Simulation summary

formula	symmetry	functional	clamped-ion permittivity ε<sub>∞</sub> computed with the r2SCAN functional
defect chalcopyrite HgGa2Se4	I-4	r2SCAN meta-GGA	7.62